First-principles data

When mercury zinc sulfide (HgZnS2) (No. 3) is calculated with r2SCAN meta-GGA, the directional harmonic mean hole mass ⟨1/mh*⟩⁻¹ is 0.745 m0.

We ran MS2 on Li2GeMoO6 (No. 148) and found that its directional harmonic mean hole mass ⟨1/mh*⟩⁻¹ is 1.925 m0.

When magnesium zinc chloride (MgZnCl4) (No. 115) (+1% uniaxial strain along [110]) is calculated with r2SCAN+D3(BJ) (remark: doubtful), the directional harmonic mean hole mass ⟨1/mh*⟩⁻¹ is 1.749 m0.

When CdPTe3 (No. 12) is calculated with PBEsol+D3(BJ) (remark: doubtful: the gap is so narrow that the bands may be inverted), the directional harmonic mean hole mass ⟨1/mh*⟩⁻¹ is 0.412 m0.

When In2ClI (Amm2) (+1.5% uniaxial strain along [010]) is calculated with r2SCAN+rVV10, the directional harmonic mean hole mass ⟨1/mh*⟩⁻¹ is 0.306 m0.

We ran r2SCAN meta-GGA on indium gallium aluminum nitride (In3GaAl2N6) (No. 8) and found that its directional harmonic mean hole mass ⟨1/mh*⟩⁻¹ is 0.424 m0.

We ran DFT (PBE) on marcasite-type OsP2 (No. 58) (remark: doubtful) and found that its directional harmonic mean hole mass ⟨1/mh*⟩⁻¹ is 0.932 m0.

We ran r2SCAN+rVV10 on beryllium cadmium oxide (Be3CdO4) (No. 121) and found that its directional harmonic mean hole mass ⟨1/mh*⟩⁻¹ is 2.244 m0.

We ran DFT (PBEsol) on Sr2HfZrO6 (P4/mbm) (remark: doubtful) and found that its directional harmonic mean hole mass ⟨1/mh*⟩⁻¹ is 0.827 m0.

When KLaNBr (R3m) is calculated with AM05 (remark: doubtful), the directional harmonic mean hole mass ⟨1/mh*⟩⁻¹ is 1.481 m0.

When β-Si3N4 (No. 176) (-2.25% biaxial strain in the (10-10) plane, other dimensions held) is calculated with GFN1-xTB (tight binding), the directional harmonic mean hole mass ⟨1/mh*⟩⁻¹ is 1.677 m0, the elastic strain energy is 17.27 meV/atom and the average in-plane stress (tensile positive) is -11.37 GPa.

When ScInAl2O6 (R3) is calculated with DFT (PBE), the directional harmonic mean hole mass ⟨1/mh*⟩⁻¹ is 1.758 m0.

When HfSnGe2O8 (No. 82) (+0.8% uniaxial strain along [001]) is calculated with DFT (PBEsol) (remark: doubtful), the directional harmonic mean hole mass ⟨1/mh*⟩⁻¹ is 1.147 m0.

When Ga4Al2P3As3 (P3m1) (+0.5% uniaxial strain along [11-20]) is calculated with DFT-LDA, the directional harmonic mean hole mass ⟨1/mh*⟩⁻¹ is 0.216 m0.

When Mg2Cd4S3Se3 (No. 156) (at 2 GPa) is calculated with r2SCAN meta-GGA, the directional harmonic mean hole mass ⟨1/mh*⟩⁻¹ is 0.467 m0.

When indium scandium nitride (In5Sc3N8) (No. 81) is calculated with DFT-LDA (remark: doubtful), the directional harmonic mean hole mass ⟨1/mh*⟩⁻¹ is 2.507 m0.